DFT results

formula & space group & theory & mean Bader charge (Mg) [e] & mean Bader charge (Ir) [e] & mean Bader charge (Sn) [e] \\
\hline
Mg$_2$IrSn$_2$ & C2/m & r2SCAN & 1.56 & -2.33 & -0.40 \\